compound; symmetry; case; theory; remark; result
Ga2AlPN2; P3m1; -; mTASK; -; average DOS within approximately ±0.2 eV of the Fermi level 0.046 states/eV per atom
AsTe2; C2/m; sheared by +4.5% between the [001] and [010] axes; LDA; without LO-TO splitting; highest Γ-point phonon frequency 195 cm^-1
LuAuF6; R-3; -; r2SCAN; doubtful: it relaxed to a cell whose proportions differ from the given one's by over 8%; lowest optical-branch frequency at the BZ center (negative for an imaginary mode) -237.8 cm^-1
TiIrRhIn; I-4m2; +1% biaxial strain in the (001) plane; PBEsol; -; volume per atom 15 Å^3/atom
VMoIrCu; Pmmm; -; PBEsol; without LO-TO splitting; highest Γ-point phonon frequency 271 cm^-1
Cs2SnCl3I; I4mm; -; LDA; -; bulk elastic modulus 20 GPa
Pt4Mg3In5; P-43m; -; HISS; -; average DOS within approximately ±0.4 eV of the Fermi level 0.377 states/eV per atom
Fr2KYBr6; Fm-3m; -; MS1; doubtful; hole effective mass (harmonic mean over directions) 2.074 m₀
CsAlTe2; C2/c; -; SevenNet-l3i5 (machine-learned potential); -; formation enthalpy -0.9 eV per atom
ScSnSbTe4; R3m; -; rVV10; -; lowest optical-branch frequency at the BZ center (negative for an imaginary mode) 31.33 cm^-1
CaPd2PSi; I4mm; on the lattice of CaPd2PAs; PBEsol; -; room-temperature resistivity 29 μΩ·cm
ZrV2C2; R-3m; -; r2SCAN; without LO-TO splitting; highest Γ-point phonon frequency 602 cm^-1